Calculated properties

α-cristobalite SiO2(101) with 4.9 single silanols per nm², surface O atom (bonded to Si, and to Zn of the adsorbate; 0.4 Å below the adsorbate-free surface's top heavy atom) beside the adsorbed product of the step O-ZnCl* + H → O-Zn* + HCl (earlier: ZnCl2 binds at O-H and loses Cl as HCl), coverage 0.61 per nm² / HSE06 ΔSCF on r2SCAN+rVV10 geometries (remark: its lab check passed, but had no case like this; the product may have lower forms) / core-level O 1s binding energy (from the vacuum level of the adsorbate-free surface, calibrated to one measured line) 536.28 eV / core-level O 1s binding-energy shift (relative to the substrate's own line) -1.67 eV
hydroxylated (0001) surface of wurtzite ZnO with 5.6 bridging OH groups per nm², O atom (in C4H9O; bonded to C, and to 2 Zn of the surface) of the adsorbed product of the step OH* + tBuOH → OtBu* + H2O, surface coverage 0.92 nm⁻² / HSE06 ΔSCF on r2SCAN+rVV10 geometries (remark: the slab has an unscreened polarization field; the slab's own field lowers the top's lines by roughly 0.2 eV against the substrate's; the product may have lower forms) / core-level O 1s binding energy (from the vacuum level of the adsorbate-free surface, calibrated to one measured line) 533.92 eV / core-level O 1s binding-energy shift (relative to the substrate's own line) 0.81 eV
bare α-Al2O3(0001), surface O atom (bonded to 3 Al, and to Ga of the adsorbate; 0.1 Å below the adsorbate-free surface's top heavy atom; one of 3 alike) beside intact adsorbed GaCl3, coverage 0.73 per nm² / PBEsol ΔSCF on r2SCAN+rVV10 geometries (remark: its lab check passed, but had no case like this) / core-level O 1s binding energy (from the vacuum level of the adsorbate-free surface, calibrated to one measured line) 536.44 eV / core-level O 1s binding-energy shift (relative to the substrate's own line) 0.98 eV
amorphous Ta2O5 surface with OH at an areal density of 4.7 nm⁻², surface O atom (bonded to Ta, and to Ta of the adsorbate; 0.8 Å below the adsorbate-free surface's top heavy atom) beside the adsorbed product of the step O-H* + O-Ta(NtBu)(NEt2)2* → (O)2Ta(NtBu)(NEt2)* + HNEt2 (earlier: Ta(NtBu)(NEt2)3 binds at O-H and loses NEt2 as HNEt2), surface coverage 0.79 nm⁻² / r2SCAN ΔSCF on r2SCAN+rVV10 geometries (remark: its lab check passed, but had no case like this; one small patch, and a learned potential made the glass; the surface is metastable, as it has a lower form; the product may have lower forms) / core-level O 1s binding energy (from the vacuum level of the adsorbate-free surface, calibrated to one measured line) 535.39 eV / core-level O 1s binding-energy shift (relative to the substrate's own line) 0.16 eV / initial-state part of the O 1s shift (relative to the substrate's own line) 0.08 eV / final-state (screening) part of the O 1s shift (relative to the substrate's own line) 0.08 eV
hydroxylated rutile SnO2(110), with 4.7 terminal OH and 4.7 bridging OH per nm², O atom (in C2F3O2; bonded to C; accepting an H bond from O) of the adsorbed product of the step OH* + CF3COOH → O2CCF3* + H2O, coverage 0.78 per nm² / PBEsol ΔSCF on r2SCAN+rVV10 geometries (remark: its lab check passed, but had no case like this; the product may have lower forms) / core-level O 1s binding energy (from the vacuum level of the adsorbate-free surface, calibrated to one measured line) 537.31 eV / core-level O 1s binding-energy shift (relative to the substrate's own line) 1.37 eV
aminated m-HfO2(001) surface with bridging NH2 and bridging OH coverages of 3.8 and 3.8 nm⁻², respectively, O atom (in C5HF6O2; bonded to C, and to Hf of the surface) of reacted hexafluoroacetylacetone (enol) (split into C5HF6O2 (on Hf) and H (on O)), surface coverage 0.95 nm⁻² / PBEsol ΔSCF on r2SCAN+rVV10 geometries (remark: its lab check passed, but had no case like this; the surface is metastable, as it has a lower form; other products may be lower) / core-level O 1s binding energy (from the vacuum level of the adsorbate-free surface, calibrated to one measured line) 536.40 eV / core-level O 1s binding-energy shift (relative to the substrate's own line) 1.59 eV
amorphous Si2N2O surface bearing 1.7 NH2, 3.4 OH and 3.4 NH nm⁻², O atom (bonded to C, and to Si of the surface; accepting an H bond from O) of intact adsorbed acetone, surface coverage 0.85 nm⁻² / PBEsol ΔSCF on r2SCAN+rVV10 geometries (remark: its lab check passed, but had no case like this; one small patch, and a learned potential made the glass; the surface is metastable, as it has a lower form) / core-level O 1s binding energy (from the vacuum level of the adsorbate-free surface, calibrated to one measured line) 536.92 eV / core-level O 1s binding-energy shift (relative to the substrate's own line) 0.57 eV
hydroxylated monoclinic ZrO2(-111), with 4.5 bridging OH per nm², surface O atom (bonded to 3 Zr, and to Si of the adsorbate; 0.6 Å below the adsorbate-free surface's top heavy atom) beside intact adsorbed Si2Cl6, coverage 0.75 per nm² / PBEsol ΔSCF on r2SCAN+rVV10 geometries (remark: its lab check passed, but had no case like this; partly dissociated, with a bond stretched by over 18%; a bond of the surface opens) / core-level O 1s binding energy (from the vacuum level of the adsorbate-free surface, calibrated to one measured line) 535.63 eV / core-level O 1s binding-energy shift (relative to the substrate's own line) 0.80 eV
pristine copper (111) substrate, O atom (bonded to C; one of 2 alike) of intact adsorbed RuCpEt(CO)2, surface coverage 1.14 nm⁻² / RPBE ΔSCF on r2SCAN+rVV10 geometries (remark: its lab check passed, but had no case like this) / core-level O 1s binding energy (from the Fermi level, calibrated to one measured line) 531.65 eV
adsorbate-free cubic-phase TaN(100) with structural distortion, O atom (bonded to C and Al, and to Ta of the surface) of intact adsorbed AlMe2(OiPr), surface coverage 0.65 nm⁻² / PBEsol ΔSCF on r2SCAN+rVV10 geometries (remark: its lab check passed, but had no case like this; the thin slab distorts; the surface is metastable, as it has a lower form; the slab is probably too thin, so it may be 0.4 eV off) / core-level O 1s binding energy (from the Fermi level, calibrated to one measured line) 532.74 eV
Si(100)-(2×1):H,OH with one of each on every dimer and all OH along the same edge of the row, surface O atom (bonded to H and Si, and to Ga of the adsorbate; 0.1 Å below the adsorbate-free surface's top heavy atom) beside the adsorbed product of the step O-H* + GaMe3 → O-GaMe2* + CH4, surface coverage 0.85 nm⁻² / r2SCAN ΔSCF on r2SCAN+rVV10 geometries (remark: its lab check passed, but had no case like this; the surface is metastable, as it has a lower form; the product may have lower forms) / core-level O 1s binding energy (from the vacuum level of the adsorbate-free surface, calibrated to one measured line) 537.40 eV
orthorhombic Hf0.5Zr0.5O2 between TiN(111) electrodes with 5.6 more O per nm², O atom (bonded to 2 Hf at 2.10 to 2.29 Å and 3 Ti at 2.14 to 2.40 Å; 3.3 Å from the defect's centre; 1.5 Å outside the electrode's outer plane that the polarization points towards) at F on O's site (3.8 Å into the orthorhombic Hf0.5Zr0.5O2 from the electrode's outer plane that the polarization points towards) in a stack / PBEsol ΔSCF on r2SCAN geometries (remark: atoms' shifts narrowly missed their lab check; one small model of the interface; the oxide has a head-to-head domain wall; the oxide's binding energies are probably too high) / core-level O 1s binding energy (from the Fermi level, calibrated to one measured line) 531.98 eV
pristine iridium (111) substrate, O atom (in C5H7CuO2; bonded to C and Cu; one of 2 alike) of the adsorbed product of the step Cu(acac)2 → Cu(acac)* + acac*, surface coverage 0.98 nm⁻² / PBEsol ΔSCF on r2SCAN+rVV10 geometries (remark: its lab check passed, but had no case like this; the product may have lower forms) / core-level O 1s binding energy (from the Fermi level, calibrated to one measured line) 531.06 eV
hydroxyl-terminated bixbyite In2O3(111) with 3.4 bridging OH groups per square nanometer, surface O atom (bonded to In, and to Sn of the adsorbate; accepting an H bond from O; 0.7 Å above the adsorbate-free surface's top heavy atom) beside the adsorbed product of the step O-Sn(NMe2)3* + H2O → O-Sn(NMe2)2(OH)* + HNMe2 (earlier: Sn(NMe2)4 binds at O-H and loses NMe2 as HNMe2), surface coverage 0.56 nm⁻² / PBEsol ΔSCF on r2SCAN+rVV10 geometries (remark: its lab check passed, but had no case like this; the product may have lower forms) / core-level O 1s binding energy (from the vacuum level of the adsorbate-free surface, calibrated to one measured line) 533.89 eV / core-level O 1s binding-energy shift (relative to the substrate's own line) -0.16 eV
pristine Cu2O(111), O atom (bonded to H and C; donating 2 H bonds to O) of intact adsorbed acetylacetone (enol), surface coverage 0.81 nm⁻² / r2SCAN ΔSCF on r2SCAN+rVV10 geometries (remark: its lab check passed, but had no case like this; another termination may be more stable; the surface is metastable, as it has a lower form; includes a rearrangement of the slab; less sure, as electrons probably drifted into a level that the hole pulls down) / core-level O 1s binding energy (from the vacuum level of the adsorbate-free surface, calibrated to one measured line) 538.70 eV / core-level O 1s binding-energy shift (relative to the substrate's own line) 2.97 eV / final-state (screening) part of the O 1s shift (relative to the substrate's own line) 1.94 eV
O/TiN(111) (1 ML in bulk-continuation N sites, 1/3 of the O present as OH), surface O atom (bonded to 3 Ti; 0.1 Å below the adsorbate-free surface's top heavy atom) beside reacted CF2 (turned into CHF2 (with H from the slab, on O)), surface coverage 1.08 nm⁻² / RPBE ΔSCF on r2SCAN+rVV10 geometries (remark: its lab check passed, but had no case like this; an idealized termination; other products may be lower) / core-level O 1s binding energy (from the Fermi level, calibrated to one measured line) 530.03 eV
amorphous InGaZnO4 surface with OH at an areal density of 6.9 nm⁻², surface O atom (bonded to Zn and 2 Ga, and to Zr of the adsorbate; 0.5 Å below the adsorbate-free surface's top heavy atom) beside the adsorbed product of the step O-H* + O-Zr(C5H5)(NMe2)2* → (O)2Zr(C5H5)(NMe2)* + HNMe2 (earlier: ZrCp(NMe2)3 binds at O-H and loses NMe2 as HNMe2), surface coverage 0.86 nm⁻² / r2SCAN ΔSCF on r2SCAN+rVV10 geometries (remark: its lab check passed, but had no case like this; one small patch, and a learned potential made the glass; the surface is metastable, as it has a lower form; the product may have lower forms) / core-level O 1s binding energy (from the vacuum level of the adsorbate-free surface, calibrated to one measured line) 535.57 eV / core-level O 1s binding-energy shift (relative to the substrate's own line) 1.02 eV / initial-state part of the O 1s shift (relative to the substrate's own line) 0.76 eV / final-state (screening) part of the O 1s shift (relative to the substrate's own line) 0.26 eV
hydroxylated (010) face of beta-Ga2O3 bearing 5.8 terminal and 5.8 bridging OH groups per square nanometer, surface O atom (bonded to H and Ga, and to Zr of the adsorbate; 0.2 Å below the adsorbate-free surface's top heavy atom) beside the adsorbed product of the step O-H* + ZrCp(NMe2)3 → O-Zr(C5H5)(NMe2)2* + HNMe2, surface coverage 0.73 nm⁻² / r2SCAN ΔSCF on r2SCAN+rVV10 geometries (remark: its lab check passed, but had no case like this; the product may have lower forms) / core-level O 1s binding energy (from the vacuum level of the adsorbate-free surface, calibrated to one measured line) 537.23 eV / core-level O 1s binding-energy shift (relative to the substrate's own line) 1.49 eV / initial-state part of the O 1s shift (relative to the substrate's own line) 0.70 eV / final-state (screening) part of the O 1s shift (relative to the substrate's own line) 0.79 eV
pristine palladium (111) substrate, O atom (bonded to C, and to Pd of the surface) of intact adsorbed acetic acid, surface coverage 0.95 nm⁻² / r2SCAN ΔSCF on r2SCAN+rVV10 geometries / core-level O 1s binding energy (from the Fermi level, calibrated to one measured line) 531.83 eV
Ru(0001)-p(2×2)-O (θ = 1/4, hcp sites), surface O atom (bonded to 3 Ru, and to W of the adsorbate; 0.1 Å above the adsorbate-free surface's top heavy atom) beside intact adsorbed WCl5, surface coverage 0.99 nm⁻² / RPBE ΔSCF on r2SCAN+rVV10 geometries (remark: its lab check passed, but had no case like this) / core-level O 1s binding energy (from the Fermi level, calibrated to one measured line) 531.14 eV
hydroxylated anatase TiO2(001), with 4.7 terminal OH per nm², surface O atom (bonded to H and Ti, and to Ti of the adsorbate; donating an H bond to O; 0.3 Å above the adsorbate-free surface's top heavy atom) beside the adsorbed product of the step O-Ti(OtBu)3* + H2O → O-Ti(OH)(OtBu)2* + tBuOH (earlier: Ti(OtBu)4 binds at O-H and loses OtBu as tBuOH), coverage 0.78 per nm² / PBEsol ΔSCF on r2SCAN+rVV10 geometries (remark: its lab check passed, but had no case like this; the real surface's full reconstruction is left out; the product may have lower forms) / core-level O 1s binding energy (from the vacuum level of the adsorbate-free surface, calibrated to one measured line) 536.85 eV / core-level O 1s binding-energy shift (relative to the substrate's own line) 1.17 eV
pristine aluminum (111) substrate, O atom (bonded to 3 Al of the surface) of the adsorbed product of the step OMe* → O* + CH3* (earlier: OMe is adsorbed alone), surface coverage 0.91 nm⁻² / r2SCAN ΔSCF on r2SCAN+rVV10 geometries (remark: its lab check passed, but had no case like this; the product may have lower forms) / core-level O 1s binding energy (from the Fermi level, calibrated to one measured line) 530.95 eV
pristine In0.5Ga0.5As(110), O atom (bonded to Ru, and to Ga and In of the surface) of intact adsorbed RuO4, surface coverage 0.69 nm⁻² / r2SCAN ΔSCF on r2SCAN+rVV10 geometries (remark: its lab check passed, but had no case like this; the alloy is an ordered stand-in; a bond of the surface opens; less sure, as electrons probably drifted into a level that the hole pulls down) / core-level O 1s binding energy (from the vacuum level of the adsorbate-free surface, calibrated to one measured line) 535.19 eV
monoclinic HfO2(010) between TiN(001) electrodes, O atom (bonded to 1 Al at 1.84 Å and 2 Hf at 2.07 to 2.19 Å; bonded to the added Al; 2.2 Å into the monoclinic HfO2(010) from the electrode's outer plane) at Al on Ti's site (0.4 Å outside the electrode's outer plane) in a stack / PBEsol ΔSCF on r2SCAN geometries (remark: atoms' shifts narrowly missed their lab check; one small model of the interface; the stack has a lower, rebuilt form; the oxide's binding energies are probably too high) / core-level O 1s binding energy (from the Fermi level, calibrated to one measured line) 530.72 eV